Calculations on the gas-phase reaction InCl2(SMe) → InCl2 + SMe with CCSD(T)//PBE0-D3(BJ) (remark: not checked against measurements) yield a bond dissociation enthalpy at 298 K of 271.3 kJ/mol.